Simulation summary

Within r²SCAN, Fr$_2$RbGdF$_6$ in Fm$\bar{3}$m is found to have a V$_{zz}$ at the Fr nucleus of 0.00 ×10²¹ V/m², a V$_{zz}$ at the Rb nucleus of 0.00 ×10²¹ V/m², a V$_{zz}$ at the Gd nucleus of 0.00 ×10²¹ V/m², a V$_{zz}$ at the F nucleus of -0.41 ×10²¹ V/m² and a fluorine electric field gradient (EFG) asymmetry parameter of 0.00.
SrCo$_3$Si$_2$ in P6/mmm was studied in r²SCAN, where its V$_{zz}$ at the Sr nucleus equals 11.4 ×10²¹ V/m², its strontium electric field gradient (EFG) asymmetry parameter equals 0.00, its magnitude of e²qQ/h at the Sr site equals 84.3 MHz, its highest NQR transition frequency for Sr equals 14.1 MHz, its V$_{zz}$ at the Co nucleus equals -3.50 ×10²¹ V/m² and its cobalt electric field gradient (EFG) asymmetry parameter equals 0.01.
Within r²SCAN, La6In5Sn in Cmmm is found to have a V$_{zz}$ at the Sn nucleus of 2.40 ×10²¹ V/m² and a tin electric field gradient (EFG) asymmetry parameter of 0.29.
Within r²SCAN, LaBiO4 in P21/c is found to have a V$_{zz}$ at the La nucleus of 11.8 ×10²¹ V/m², a lanthanum electric field gradient (EFG) asymmetry parameter of 0.32, a magnitude of e²qQ/h at the La site of 59.0 MHz, a highest NQR transition frequency for La of 12.5 MHz, a V$_{zz}$ at the Bi nucleus of 11.5 ×10²¹ V/m² and a bismuth electric field gradient (EFG) asymmetry parameter of 0.38.
Within r²SCAN, Pd$_2$In$_2$Al in P$\bar{3}$m1 is found to have a V$_{zz}$ at the In nucleus of -9.56 ×10²¹ V/m², an indium electric field gradient (EFG) asymmetry parameter of 0.00, a magnitude of e²qQ/h at the In site of 178 MHz, a highest NQR transition frequency for In of 29.7 MHz, a V$_{zz}$ at the Al nucleus of 4.28 ×10²¹ V/m² and an aluminum electric field gradient (EFG) asymmetry parameter of 0.00.
Within r²SCAN, La$_2$Rh$_2$Pd$_4$B in P4/mmm is found to have a V$_{zz}$ at the B nucleus of 0.30 ×10²¹ V/m², a boron electric field gradient (EFG) asymmetry parameter of 0.00, a magnitude of e²qQ/h at the B site of 0.294 MHz and a highest NQR transition frequency for B of 0.147 MHz.
C$_{12}$H$_{14}$Br$_2$CuN$_2$ in P2$_1$/c was studied in r2SCAN+rVV10, where its V$_{zz}$ at the N nucleus equals -5.22 ×10²¹ V/m², its nitrogen electric field gradient (EFG) asymmetry parameter equals 0.15, its magnitude of e²qQ/h at the N site equals 2.58 MHz, its highest NQR transition frequency for N equals 2.03 MHz, its V$_{zz}$ at the Cu nucleus equals -6.46 ×10²¹ V/m² and its copper electric field gradient (EFG) asymmetry parameter equals 0.16.
Within r²SCAN, BaHfZn$_4$ in P6/mmm is found to have a V$_{zz}$ at the Ba nucleus of -19.2 ×10²¹ V/m², a barium electric field gradient (EFG) asymmetry parameter of 0.00, a magnitude of e²qQ/h at the Ba site of 110 MHz, a highest NQR transition frequency for Ba of 54.9 MHz, a V$_{zz}$ at the Hf nucleus of 1.44 ×10²¹ V/m² and a hafnium electric field gradient (EFG) asymmetry parameter of 0.00.
TbRhSb in Pnma was studied in r²SCAN, where its V$_{zz}$ at the Rh nucleus equals 4.18 ×10²¹ V/m², its rhodium electric field gradient (EFG) asymmetry parameter equals 0.57, its V$_{zz}$ at the Sb nucleus equals 7.98 ×10²¹ V/m², its antimony electric field gradient (EFG) asymmetry parameter equals 0.12, its magnitude of e²qQ/h at the Sb site equals 105 MHz and its highest NQR transition frequency for Sb equals 31.3 MHz.
BaBi$_2$O$_6$ in Fddd was studied in r²SCAN, where its V$_{zz}$ at the Ba nucleus equals -6.54 ×10²¹ V/m², its barium electric field gradient (EFG) asymmetry parameter equals 0.46, its magnitude of e²qQ/h at the Ba site equals 37.3 MHz, its highest NQR transition frequency for Ba equals 19.3 MHz, its V$_{zz}$ at the Bi nucleus equals 14.1 ×10²¹ V/m² and its bismuth electric field gradient (EFG) asymmetry parameter equals 0.75.
LaNi$_2$B$_2$ in C2/c was studied in r²SCAN, where its V$_{zz}$ at the La nucleus equals 13.6 ×10²¹ V/m², its lanthanum electric field gradient (EFG) asymmetry parameter equals 0.14, its magnitude of e²qQ/h at the La site equals 67.5 MHz, its highest NQR transition frequency for La equals 14.4 MHz, its V$_{zz}$ at the Ni nucleus equals -3.31 ×10²¹ V/m² and its nickel electric field gradient (EFG) asymmetry parameter equals 0.86.
SrPd$_6$Bi$_4$ in P$\bar{6}$m2 was studied in r²SCAN, where its V$_{zz}$ at the Sr nucleus equals -2.49 ×10²¹ V/m², its strontium electric field gradient (EFG) asymmetry parameter equals 0.00, its magnitude of e²qQ/h at the Sr site equals 18.4 MHz and its highest NQR transition frequency for Sr equals 3.07 MHz.
MgNiCoO$_4$ in Imma was studied in r2SCAN+U, where its V$_{zz}$ at the Mg nucleus equals 0.89 ×10²¹ V/m², its magnesium electric field gradient (EFG) asymmetry parameter equals 0.82, its magnitude of e²qQ/h at the Mg site equals 4.30 MHz, its highest NQR transition frequency for Mg equals 1.17 MHz, its V$_{zz}$ at the Ni nucleus equals -7.97 ×10²¹ V/m² and its nickel electric field gradient (EFG) asymmetry parameter equals 0.19.
Within r²SCAN, Ba$_6$Au$_2$P in Pnnm is found to have a V$_{zz}$ at the P nucleus of 0.14 ×10²¹ V/m² and a phosphorus electric field gradient (EFG) asymmetry parameter of 0.12.
NaCuPaS$_3$ in Cmcm was studied in r²SCAN, where its V$_{zz}$ at the Na nucleus equals -0.28 ×10²¹ V/m², its sodium electric field gradient (EFG) asymmetry parameter equals 0.99, its magnitude of e²qQ/h at the Na site equals 0.705 MHz, its highest NQR transition frequency for Na equals 0.406 MHz, its V$_{zz}$ at the Cu nucleus equals -0.62 ×10²¹ V/m² and its copper electric field gradient (EFG) asymmetry parameter equals 0.26.
Within r²SCAN, Cm$_4$VO$_4$Se$_4$ in C2/m is found to have a V$_{zz}$ at the V nucleus of -5.44 ×10²¹ V/m², a vanadium electric field gradient (EFG) asymmetry parameter of 0.01, a magnitude of e²qQ/h at the V site of 6.84 MHz and a highest NQR transition frequency for V of 1.47 MHz.